| formula | symmetry | case | functional | theoretical E_g (direct) [eV] |
|---|---|---|---|---|
| TiSi2C3 | P3m1, No. 156 | on the lattice of TaSi2C3 | r2SCAN | 1.433 |
| CsBaCO3F | P-6m2, No. 187 | - | DD-r2SCANH | 8.374 |
| NaLa2C3O9F | P-6m2 | - | r2SCAN | 4.273 |
| In2PAs | P21/m, No. 11 | - | sX-LDA | 0.543 |